Q: What does HSE06-D3(BJ)//r²SCAN+rVV10 give for the reaction SiH3Cl(g) → SiH3* + Cl* (dissociative adsorption; the two halves go to facing atoms of two dimer rows) at whichever two nearby dimer atoms give the lowest path (bare Si and bare Si) on clean Si(001)-2x1 (2.36 nm² supercell) (remark: not checked against measurements)?
A: The ΔE_ads before reaction (negative if bound) is -0.62 eV and the energy change from the separated reactants to the product, at the best site located is -2.43 eV.

Task: estimate the rev-vdW-DF2//r²SCAN+rVV10 result for the reaction O-SiMe3* + InMe3 → O-InMe2* + SiMe4 (inhibitor's displacement; following O-H* + SiMe3(NMe2) → O-SiMe3* + HNMe2; the grafted Si is bonded to one O of the surface) on α-cristobalite SiO2(101) surface with a single-silanol density of 4.9 nm⁻² (1.63 nm² supercell) (remark: not checked against measurements).
Answer: ΔE_ads before reaction (negative if bound) -0.76 eV, energy change on going from the separated reactants to the separated products -0.24 eV, product-complex energy relative to the separated reactants (products adsorbed, not yet desorbed) -0.66 eV and energy required to desorb the gaseous product 0.42 eV

Task: estimate the HSE06-D3(BJ)//r²SCAN+rVV10 with a CCSD(T) cluster correction result for the reaction GeH4(g) → GeH3* + H* (dissociative adsorption) at two bonded surface atoms (bare Ge and bare Ge) on H-covered Si(110) surface, apart from the reacting sites (1.25 nm² supercell) (remark: not checked against measurements).
Answer: ΔE_ads before reaction (negative if bound) -0.35 eV and reaction energy relative to the separated reactants -1.99 eV